r²SCAN predicts that a Sn₂PdO₆(210) slab (P4₂/mnm, No. 136) (remark: may be polar) has an E_surf of 1.57 J/m2.
r2SCAN+rVV10 predicts that InAsS₃ (Pnma, No. 62) has a V/N of 23.0 Å^3/atom.